β-zirconium chloronitride, freestanding sheet, 1 layer | DFT (LDA) | energy of cleavage 0.2 J m-2
monoclinic BiLiCl4 (C2/m), freestanding sheet, 3 layers | SevenNet-l3i5+D3(BJ) (machine-learned potential) | energy of cleavage 0.2 J m-2
SnZnSe2 (R3m), sheet, 1 layer | PBE+D3(BJ) | energy of cleavage 0.4 J m-2
orthorhombic germanium(II) sulfide (Pnma), freestanding sheet, 2 layers | optB88-vdW | energy of cleavage 0.6 J m-2
2H-lanthanum(II) bromide, freestanding sheet, 1 layer | PBE+D3(BJ) | energy of cleavage 0.2 J m-2
hexagonal boron monoarsenide (P6_3/mmc), freestanding sheet, 3 layers | DFT (LDA) | energy of cleavage 0.2 J m-2
trigonal Sn3GeSe8 (P-3m1), freestanding sheet, 2 layers | PBE+D3(BJ) | energy of cleavage 0.4 J m-2
WTeS (C2/m), sheet, 2 layers | PET-OMat-S+D3(BJ) (machine-learned potential) | energy of cleavage 0.5 J m-2
O1-cobalt(IV) oxide (P-3m1), freestanding sheet, 1 layer | rev-vdW-DF2 | energy of cleavage 0.4 J m-2
Sb6STe8 (C2/m), sheet, 1 layer | PBE+D3(BJ) | energy of cleavage 0.4 J m-2
orthorhombic Cu2TeS2Se2 (Fmm2), freestanding sheet, 1 layer | PBE+D3(BJ) | energy of cleavage 0.3 J m-2
tetragonal tungsten(VI) sulfide (P4/ncc), freestanding sheet, 1 layer | rev-vdW-DF2 | energy of cleavage 0.3 J m-2
orthorhombic tin(II) oxide (Pmn2_1), freestanding sheet, 3 layers | PET-OMAD-S+D3(BJ) (machine-learned potential) | energy of cleavage 0.6 J m-2
rhombohedral NiCaPI (R3m), freestanding sheet, 3 layers | PBE+D3(BJ) | energy of cleavage 0.4 J m-2
trigonal WSSe (P3m1), freestanding sheet, 4 layers | PBE+D3(BJ) | energy of cleavage 0.6 J m-2
orthorhombic CoSBr (Pmmn), freestanding sheet, 2 layers | vdW-DF-cx | energy of cleavage 0.4 J m-2